Calculated properties

## FeIrSi8 in Cmmm, no. 65
HSE06 results
density of states within about 0.2 eV of the Fermi level: 0.153 states/eV per atom